Pd8SnAs2 (P-1), (100) surface, 4.5 Å film
functional: BEEF-vdW
DOS within ~0.2 eV of E_F: 0.404 states/eV per atom